Calculated properties

the aqueous reaction HF + Te(GeH3)(GeH2OH) → TeH(GeH3) + GeH2F(OH), undissociated molecules at 1 mol/L in pure water, no explicit solvent by ωB97M-V/C-PCM//B3LYP-D4 (remark: checked against only a few measurements) → free-energy change ΔG from reactants to products at 25 °C -11.1 kJ/mol
aluminum arsenide, point defect As_Al, charge state +2 by r2SCAN → Bader effective charge of an individual As atom at a distance of 0.0 Å from the defect center 0.08 e, avg. Bader charge (4 As sites, 2.5 Å from defect center) -1.26 e, avg. Bader charge (11 Al sites, 4.1 Å from defect center) 1.99 e
silicon, B_Si–Ga_Si pair, charge -1, spin 1/2, about C3v symmetry, nucleus: Si with 4 Si at 2.36 Å, 6.47 Å from the atom with the most spin, mean of 3 alike by HSE06 (remark: probably depends on the cell's size; the isotropic part lacks core polarization) → isotropic hyperfine constant a(²⁹Si) -2.42 MHz, b(²⁹Si) (A∥ = a + 2b) -1.73 MHz
dried amorphous SiO2, with strained, exposed Si and 1.4 free OH per nm², surface Si atom (bonded to 4 O, and to O of the adsorbate; 1.5 Å below the adsorbate-free surface's top heavy atom) beside intact adsorbed acetylacetone (enol), coverage 0.69 per nm² by r²SCAN+rVV10 (remark: one small patch, and a learned potential made the glass; the surface is metastable, as it has a lower form; at best metastable, as a reacted form is lower) → shortest Si-O bond distance 1.70 Å, distance from Si to its farthest bonded O neighbor 1.79 Å, interatomic distance of the Si-O bond (substrate to adsorbate) 1.72 Å
a free-standing (011) film of 8 cation layers cut from polar orthorhombic (Pca21) Hf0.5Zr0.5O2, polar axis c, Hf and Zr in alternate planes, at +1.5% biaxial strain, bare, faces named by its polarization as cut by r²SCAN+rVV10 (remark: this method missed its lab check; the film left that phase as it relaxed, and what it became depends on the search) → percent change in the distance between cation planes 1 and 2 with respect to the bulk (counting from the positively polarized surface) -38.5 %, percent change in the distance between cation planes 2 and 3 with respect to the bulk (counting from the positively polarized surface) 41.8 %, percent change in the distance between cation planes 3 and 4 with respect to the bulk (counting from the positively polarized surface) -30.5 %, percent change in the distance between cation planes 4 and 5 with respect to the bulk (counting from the positively polarized surface) 36.9 %, percent change in the distance between cation planes 5 and 6 with respect to the bulk (counting from the positively polarized surface) -30.6 %, percent change in the distance between cation planes 6 and 7 with respect to the bulk (counting from the positively polarized surface) 41.9 %
V_O near the a-Al₂O₃/a-InGaZn₄O₇ interface, 6.4 Å into the a-InGaZn₄O₇ from interface 1 by HSE06 (remark: one site in one model; a metastable level; the glass itself may hold the carrier; this method missed its lab check) → (+1/0) charge transition level above the a-InGaZn₄O₇ VBM 1.79 eV
copper dialuminide [No. 140], V_Al–H complex by RPBE on rescaled r²SCAN geometries (remark: not checked against measurements) → log₁₀ cv for 50% H trapping at 100 °C (cv in vacancies per host atom) -2.9, log₁₀ cv for 50% H trapping at 400 °C (cv in vacancies per host atom) -1.6, log₁₀ cv for 50% H trapping at 800 °C (cv in vacancies per host atom) -1.0
an O vacancy near the interface of Si4O5N2 on Si(001), 4.7 Å into the amorphous Si4O5N2 from interface 1, total charge +1, reaction: among the atoms of Si-H-Si, a step that breaks Si-H and forms N-H by r²SCAN + harmonic transition-state theory (remark: one path at one site in one model; a more direct path may be much lower; only H's modes are counted; no tunnelling; not checked against measurements) → forward-rate isotope ratio, H over D, at T = 125 °C 2.2, forward-rate isotope ratio, H over D, at T = 400 °C 1.8
6-atom Cu cluster on hydroxylated monoclinic HfO2(-111), with 2.3 terminal OH and 2.3 bridging OH per nm², without surface reaction by r²SCAN+rVV10 (remark: this method missed its lab check) → energy of the heaped or upright form less the flat-lying form 0.03 eV
InGaZnO₄ with an amorphous structure, O atom (neighbours Ga at 1.85 Å (which has 4 O), Ga at 1.89 Å (4 O), In at 2.15 Å (6 O); 2.51 Å from the defect) at an O vacancy (charge +2; the missing O was bonded to 2 Ga and 1 Zn; nearest metals Zn at 1.6 Å, Ga at 2.3 Å, Ga at 2.3 Å, Ga at 2.6 Å and Ga at 3.2 Å) by LAK with a full core hole on r²SCAN geometries (remark: such values missed their lab check; a learned potential made the glass) → defect-induced shift of the same atom's O K-edge onset 0.08 eV, shift in the center of gravity of the O K-edge absorption relative to the same atom without the defect -0.35 eV
amorphous-phase Al₂O₃, reaction Al-O + HCl → Al-Cl + H-O of one molecule with one Al-O bond, scission of a representative 1.83 Å bond, with 5 O around the attacked aluminum and 3 Al around the leaving oxygen, whose other bonds lie 98° and 107° from it by PBE0-D3(BJ) on r²SCAN+rVV10 geometries (remark: a learned potential made the glass) → calculated Γ-point band gap of the cell before the molecule is introduced 6.29 eV
In-Ga-Zn oxide (amorphous, 4:2:3 metal atomic ratio), Ga atom (bonded to 5 O; to 4 O without the defect; 3.95 Å from the defect) at an O vacancy holding two H (charge +2; as one H on metal and a hydroxyl; the missing O was bonded to 1 In, 1 Ga and 2 Zn; nearest metals Ga at 1.8 Å, Zn at 2.1 Å, In at 2.5 Å, Zn at 2.9 Å and Zn at 3.5 Å) by r2SCAN (remark: not checked against measurements; a learned potential made the glass; without the cell's charged background, about 0.2 eV higher per unit of positive charge; with the core hole its sign may differ) → initial-state Ga 1s core-level binding energy shift relative to the Ga average in the defect-free film 0.14 eV, defect-induced initial-state shift in the Ga 1s binding energy of the same atom -0.03 eV
gas-phase dissociative electron attachment e⁻ + Sc(SiMe3)Cl2 → ScCl2 + SiMe3⁻ by PBE0-D3(BJ)//ωB97X-D3(BJ) (remark: not checked against measurements) → thermochemical threshold at 0 K 1.59 eV
Hf(NEt2)4 adsorbed on bare TiN(100), coverage 0.56 per nm², intact by r²SCAN+rVV10 (remark: this method missed its lab check) → ΔE_ads (negative means binding) -1.77 eV
bare Ru(0001) surface, H2 adsorbed on a full inhibitor layer of trimethoxy(propyl)silane (bound by Si(nPr)(OMe)3 → SiC6H15O3* + ½ H2; 1.9 per nm²), slab cell with a surface area of 1.57 nm² by r²SCAN+rVV10 (remark: the adsorbed molecule has a nearly broken bond; the reference surface relaxed to a lower form) → difference in cell dipole moment, after minus before adsorption (positive if its positive end points outward) 0.02 e Å, adsorption-induced work function change -0.02 eV, vibrational zero-point term in the adsorption energy 0.10 eV, harmonic adsorption entropy at 250 °C and 1 bar -117 J/(mol K)
amorphous Ga-Zn oxide (Ga:Zn = 5:1), Ga atom (bonded to 4 O; 3.69 Å from the defect) at interstitial H (charge +1; as a hydroxyl; nearest metals Ga at 2.4 Å, Zn at 2.4 Å, Ga at 2.6 Å, Ga at 3.1 Å and Ga at 3.2 Å) by LAK on r²SCAN geometries (remark: such values missed their lab check; a learned potential made the glass) → ⁷¹Ga quadrupolar coupling constant C_Q 11.8 MHz
In-Ga-Zn oxide (amorphous, 3:1:2 metal atomic ratio), O atom (neighbours Zn at 1.98 Å (which has 4 O), In at 2.13 Å (6 O), In at 2.19 Å (6 O), In at 2.23 Å (5 O)), sample 2, generated by quenching, no defect introduced, smeared by 1 eV, energy axis anchored to the peak position measured for ZnO by LAK with a full core hole on r²SCAN geometries (remark: such values missed their lab check; a learned potential made the glass) → O K-edge onset energy (σ = 0.25 Mb) 532.13 eV, spectral centroid Ec of the oxygen K-edge absorption in the range 528 to 548 eV 538.20 eV, O K-edge XANES peak energy (peak 1 of 4) 533.7 eV, position of the 2nd of 4 oxygen K-edge absorption peaks 535.3 eV, photon energy at the 3rd of 4 O K-edge absorption maxima 536.9 eV, X-ray absorption peak energy Ep (O K edge, 4th of 4 peaks) 539.1 eV
wurtzite GaN [P63mc], In on Ga's site next to a vacancy of N, net spin 0 μB at charge +1 and 1 μB at charge 0 by r2SCAN (remark: one charge would lose its carrier to a band) → mass-weighted structural difference ΔQ = (Σ mi ΔR_i²)^½ between charge states +1 and 0 2.56 amu^½ Å, largest atomic displacement between the +1 and 0 charge states 0.14 Å
N adsorbed on clean Al(111), coverage 4.8 nm⁻², reaction N(g) → N(surface), A = 0.83 nm² per surface cell by RPBE//r²SCAN+rVV10 (remark: r2SCAN+rVV10 missed its lab check; a rebuilt layer, which a real surface needn't reach) → cumulative average reaction energy up to this coverage, starting from zero -6.04 eV
TiAlN₂ [No. 141], vacancy-mediated migration of Au, atomically ordered alloy, impurity substituting for nitrogen and paired with a vacant nitrogen site by RPBE on r²SCAN geometries (remark: not checked against measurements; activation energies built on it missed their lab check) → Em in the (001) plane 3.33 eV, upper-bound activation energy for migration in three dimensions 3.60 eV, highest saddle-point energy for solute jumps, relative to the most stable solute–vacancy pair 1.87 eV
gas-phase dissociative electron attachment e⁻ + Co(CO)2(NO)(CNMe) → Co(CO)2(NO)⁻ + CNMe, CNMe: methyl isocyanide by B2GP-PLYP-D3(BJ)//ωB97X-D3(BJ) (remark: not checked against measurements) → thermochemical threshold at 0 K 0.14 eV
gas-phase reaction Sb(OtBu)3 + H2O → Sb(OH)(OtBu)2 + tBuOH by transition-state theory on r²SCAN-D4//PBE0-D3(BJ) (remark: not checked against measurements; the barrier from the reactants' complex may be much higher) → log10 k_eff (s⁻¹) per molecule at 100 Pa co-reactant pressure and 200 °C -2.2, log10 k_eff (s⁻¹) per molecule at 100 Pa co-reactant pressure and 300 °C -1.5, log10 k_eff (s⁻¹) per molecule at 100 Pa co-reactant pressure and 400 °C -1.0
aqueous-phase hydrolytic Si–F bond scission facilitated by HF in the SiH₂(SiH₃)–F cluster representing a halogen-etched Si surface, 3 extra explicit H2O, [etchant] = 1 M, associative pathway by DLPNO-CCSD(T)/CBS//B3LYP-D4 plus ωB97M-V/SMD solvation (remark: this method missed its lab check) → ΔG of the reactant complex vs. separated reactants (25 °C) 33.2 kJ/mol, G(adduct intermediate) − G(separated reactants) at 25 °C 36.9 kJ/mol, G(TS2) − ΣG(isolated reactants) for Si–F bond breaking with 2 H transfers at 25 °C 72.3 kJ/mol, Gibbs free energy of the product complex relative to the separated reactants at 25 °C 52.4 kJ/mol
Cl_O defect in a-In-Zn-O (In/Zn = 1/1), parent site O, CN = 4: Zn 1.93 Å, In 2.11 Å, In 2.13 Å, In 2.62 Å, Fermi level: CBM, references: ½Cl₂, ½O₂ by HSE06 (relaxed in HSE06) (remark: a learned potential made the glass; not checked against measurements; one site in one model; includes a lasting rearrangement of the glass) → charged-state formation energy (q = +1) 0.67 eV
amorphous Ga-Zn oxide (Ga:Zn = 1:1), Zn atom (bonded to 4 O; 2.80 Å from the defect) at interstitial H (charge +1; as a hydroxyl; nearest metals Zn at 2.3 Å, Zn at 2.4 Å, Zn at 2.5 Å, Zn at 2.8 Å and Zn at 3.2 Å) by r2SCAN (remark: not checked against measurements; a learned potential made the glass; without the cell's charged background, about 0.2 eV higher per unit of positive charge; with the core hole its sign may differ) → initial-state Zn 1s core-level binding energy shift relative to the Zn average in the defect-free film 0.60 eV, defect-induced initial-state shift in the Zn 1s binding energy of the same atom 0.06 eV
a single Rh adatom on Rh(111) with Au in a quarter of its top layer by RPBE (remark: the same calculation in r2SCAN+rVV10 missed its lab check on metal adatoms; functionals disagree on its spin; the added element's arrangement is assumed) → ΔE_ads from the free atom (negative = exothermic) -3.652 eV
wurtzite GaN co-doped with Be (16.7% of cation sites) and Zr (16.7% of cation sites), σ = 0, monodomain, single SQS configuration, Ga₃₂Be₈Zr₈N₄₈ by PBEsol (remark: not checked against measurements) → elastic tensor component C11 287 GPa, elastic tensor component C12 131 GPa, elastic tensor component C13 117 GPa, elastic tensor component C33 266 GPa, elastic tensor component C44 80 GPa
a-InZnO (In:Zn = 1:3), Zn atom (bonded to 4 O; 2.92 Å from the defect) at an O vacancy (charge +2; the missing O was bonded to 4 In; nearest metals In at 2.2 Å, In at 2.5 Å, In at 2.6 Å, In at 2.6 Å and Zn at 2.9 Å) by r2SCAN (remark: such values missed their lab check; a learned potential made the glass; the sign means little, as η is near 1) → nuclear quadrupole coupling constant C_Q of ⁶⁷Zn -14.8 MHz, quadrupole asymmetry parameter η 0.90
amorphous BN (sp²-bonded) containing one interstitial Ru atom, net charge +1, mean of per-cell minimum-energy sites by r2SCAN (remark: the glass is a bond-switching model) → net atomic charge of Ru from Bader analysis 0.64 e, total spin magnetic moment 1 μB
Si-Si cleavage step of SiGe etching by aqueous HF (modeled with the SiH(GeH₃)₂-SiH₃ cluster), 3 additional explicit water molecules, 1 M etchant, direct pathway without adduct formation by ωB97M-V/SMD//B3LYP-D4 (remark: this method missed its lab check; the change with temperature is unreliable) → Gibbs free energy barrier at 80 °C (largest rise from the reactants or any preceding minimum) 127.5 kJ/mol, log10 k (Eyring, per bond, k in s⁻¹, 80 °C, 1 M etchant) -6.0
HfO₂ (polar orthorhombic Pca2₁) doped with Tb on 12.5% of the cation sublattice and charge-balanced by vacancies on 3.12% of O sites, fully relaxed (zero stress), one Hf₂₈Tb₄O₆₂ SQS realization, single ferroelectric domain, Voigt axes 1 ∥ long lattice vector and 3 ∥ P counted from fluorite by LDA (remark: not checked against measurements) → d33 piezoelectric coefficient -1.9 pm/V, d31 piezoelectric coefficient 3.0 pm/V, d32 piezoelectric coefficient -3.1 pm/V, d15 piezoelectric coefficient 5.4 pm/V, d24 piezoelectric coefficient 10.5 pm/V, d33,f (clamped film, along c) -1.99 pm/V
zinc blende ZnO with uncompensated vacancies on 2.08% of the O sites, Zn₄₈O₄₇ cell at its equilibrium lattice parameters by r2SCAN (remark: not checked against measurements) → energy relative to the wurtzite phase 16.2 meV per formula unit